DFT results

crystal  symmetry  case  method  density of states within about 0.2 eV of the Fermi level [states/eV per atom]  spin polarisation near the Fermi level [%]  largest spin moment on one atom [μB]
trigonal RuRhCoAl₃(112̄0)  P3m1, no. 156  4.1-Å-thick slab  HSE06 hybrid DFT  0.463  -7.14  2.010